DFT results

single Fe atom on suspended single-layer InSe with one V_Se in the top face, where it lands from above
functional: r2SCAN+rVV10
net atomic charge of Fe from Bader analysis: 0.40 e
Fe magnetic moment (Hirshfeld): 2.69 μ_B
total spin moment M_tot: 2 μ_B
minimum Fe–Se distance: 2.32 angstrom
minimum Fe–In distance: 2.63 angstrom

single Fe adatom on a defect-free, free-standing h-BN monolayer, where it lands
functional: r2SCAN+rVV10
net atomic charge of Fe from Bader analysis: 0.12 e
Fe magnetic moment (Hirshfeld): 3.92 μ_B
total spin moment M_tot: 4 μ_B
minimum Fe–N distance: 2.20 angstrom
minimum Fe–B distance: 2.44 angstrom